Computed values

| Formula | Space group | Method | Result |
|---|---|---|---|
| Mn3Cu4P3 | Cmcm | r2SCAN+rVV10 | magnetic moment per atom 0.00 μ_B/atom |
| tetragonal ordered NaCuSe0.75S0.25 | P4mm, no. 99 | DFT-r2SCAN | volume 18.2 Å^3/atom |
| tetragonal LiAcSiO4 | I-4, no. 82 | DFT-HSE06 | magnetic moment per atom 0.00 μ_B/atom |
| Cs4FeS5 | Cmmm | r2SCAN+rVV10 | volume 37.6 Å^3/atom |